Formula, System, Theory, Remark, BE(O 1s) relative to E_vac of the surface prior to adsorption (single-line experimental calibration) [eV], EB(O 1s) − EB(substrate O 1s) [eV]
α-cristobalite SiO2(101) with 4.9 single silanols per nm², "surface O atom (bonded to Si, and to Si of the adsorbate; level with the adsorbate-free surface's top heavy atom) beside the adsorbed product of the step O-SiMe2(NMe2)* + O3 → O-SiMe2(NMeCH2-OOOH)* (earlier: SiMe2(NMe2)2 binds at O-H and loses NMe2 as HNMe2), coverage 0.61 per nm²", PBEsol ΔSCF on r²SCAN+rVV10 geometries, "its lab check passed, but had no case like this; the product may have lower forms", 537.79, -0.15